{"formula": "Ni3ZnAl6", "sg": "P-3m1", "case": "partner: Al(111)", "xc": "r2SCAN+rVV10", "r2SCAN+rVV10 work of adhesion W_ad with Al(111) [J m-2]": 2.27, "wetting ratio with the aluminum (111) surface calculated using r2SCAN with the rVV10 van der Waals correction": 1.03}
{"formula": "H1 Sc1 Te1", "sg": "P63/mmc, #194", "xc": "DFT-HSE06", "theoretical E_gap [eV]": 1.53}
{"formula": "hexagonal AlN(10-10) covered by orthorhombic ScGe(001)", "xc": "r2SCAN+rVV10 with HSE06 band edges", "remark": "this method failed a lab check: a barrier's change between two metals on one substrate", "φ_Bn [eV]": 2.47, "φ_Bp [eV]": 3.18}
{"formula": "Pcca BiGaO3(001) on Fd-3m Si(110)", "xc": "r2SCAN+rVV10", "W_sep [J m-2]": 1.64, "shortest distance across the interface [Å]": 1.69, "interface dipole [eV]": -0.182}
{"formula": "Mn1 N1 Ta1", "sg": "P4/nmm, #129", "xc": "DFT-r2SCAN", "mass per unit volume [g cm⁻³]": 11.94, "energy relative to competing phases [meV/atom]": 130, "atomization energy per atom [eV atom⁻¹]": 6.10, "density of states at the Fermi level [per eV per atom]": 0.47}
{"formula": "cubic LaS(100)/rock-salt ThP(100) interface", "xc": "r2SCAN+rVV10", "W_sep [J m-2]": 2.03, "shortest distance across the interface [Å]": 2.92, "ΔΦ (LaS relative to ThP) [eV]": -0.850}
{"formula": "In0.1875Ga0.8125Sb/Al0.8125Ga0.1875Sb on GaSb(001)", "xc": "HSE06+SOC", "CBM of Al0.8125Ga0.1875Sb relative to In0.1875Ga0.8125Sb [eV]": 0.521, "VBM of In0.1875Ga0.8125Sb relative to Al0.8125Ga0.1875Sb [eV]": 0.425, "theoretical band gap E_g of In0.1875Ga0.8125Sb [eV]": 0.425, "theoretical band gap E_g of Al0.8125Ga0.1875Sb [eV]": 1.37}
{"formula": "Be2 Ni3 Zr1", "sg": "Cmmm, #65", "case": "(2 2 1)-oriented surface, no spin", "xc": "DFT (LDA)", "surface energy [J m-2]": 2.57}
{"formula": "Nb8CoSi3", "sg": "P4/mcc", "xc": "DFT-r2SCAN", "E_form [eV atom⁻¹]": -0.49}
{"formula": "L12 NbIr3(110)/cubic ZnS(110) interface", "xc": "r2SCAN+rVV10", "shortest distance across the interface [Å]": 2.24, "interface dipole [eV]": -0.0687}
{"formula": "tetragonal W5Si3(100)/tetragonal Mo5Si3(100) interface, coincidence cell 3", "xc": "r2SCAN+rVV10", "W_sep [J m-2]": 5.72, "shortest distance across the interface [Å]": 2.51, "ΔΦ (W5Si3 relative to Mo5Si3) [eV]": 0.262}
{"formula": "Pd2Si deposited on CdSe(000-1)", "xc": "r2SCAN with HSE06 band edges", "remark": "this method failed a lab check: a barrier's change between two contacts on one III–V crystal; this method failed a lab check: a barrier's change between two nitrides or other such compounds on Si or Ge", "φ_Bn [eV]": 0.167, "φ_Bp [eV]": 1.25}